Calculated properties

According to HSE06 ΔSCF on r2SCAN+rVV10 geometries, a Zr atom (in C6H18N3Zr; bonded to 3 N, and to 3 O of the surface) of the adsorbed product of the step O-H* + Zr(NMe2)4 → O-Zr(NMe2)3* + HNMe2 on hydroxylated monoclinic ZrO2(001), with 7.5 bridging OH per nm² (coverage 0.93 per nm²) (remark: not checked against measurements; the product may have lower forms; less sure for a transition metal in a compound) has a Zr 3d5/2 CLS relative to Zr bonded to 4 N in gaseous TDMAZ of 0.43 eV.